Simulation summary

Nd2Pd2O5 (P42/m) was studied in r2SCANh (remark: 4f moments left out), where its magnetic moment equals 0.00 μB/atom.
CHf2Se (No. 194) was studied in r2SCAN+rVV10, where its magnetic moment equals 0.00 μB/atom.
Fe3Ge2Zr (No. 11) was studied in r2SCAN, where its magnetic moment equals 1.29 μB/atom.
Within r2SCAN, Mn3FeCo4 (P4/mmm) is found to have a magnetic moment of 2.14 μB/atom.